## As dangling bond (backed by one As, one Ga and one In) with added OH near the interface of Al2O3 on As-terminated In0.5Ga0.5As(001), 0.9 Å into the In₀.₅Ga₀.₅As from its upper (001) interface with Al₂O₃, arsenic-terminated (interface 1)
TASK results
remark: one site in one model; one charge is only metastable; a lower structure may be missing; the passivant also bonds to other atoms; the passivant doesn't stay bonded at the defect; the defect moves or rebonds away from this site; a nearby site is lower; a lower state of another sort isn't counted; the same calculation in HSE06 missed its lab check
E(0/-1) − EV, with EV of In₀.₅Ga₀.₅As: -0.51 eV